{"formula": "a-GeSe", "case": "reaction Ge-Se + NH3 → Ge-NH2 + H-Se of one molecule with one Ge-Se bond, with the unreacted molecule near a typical 2.4 Å bond between the Ge to be attacked (4 Se neighbors) and the leaving Se (2 Ge neighbors, bond angle 98°)", "xc": "r2SCAN+rVV10", "remark": "a learned potential made the glass; other bonds change too", "q_Bader(attacked Ge) [e]": 0.94, "q_Bader(leaving Se) [e]": -0.59, "Bader charge of the nitrogen from the molecule [e]": -1.30, "QTAIM charge of the transferred H atom [e]": 0.46}
{"formula": "a-GeSe2", "case": "reaction Ge-Se + HCl → Ge-Cl + H-Se of one molecule with one Ge-Se bond, Ge–Se site (2.4 Å, chosen for a low product energy), product: attacked Ge bonded to 4 Se, leaving Se to 2 Ge, angle 79° relative to the bond", "xc": "r2SCAN+rVV10", "remark": "a learned potential made the glass", "q_Bader(attacked Ge) [e]": 1.20, "q_Bader(leaving Se) [e]": -0.14, "Bader charge of the chlorine from the molecule [e]": -0.54, "QTAIM charge of the transferred H atom [e]": -0.05}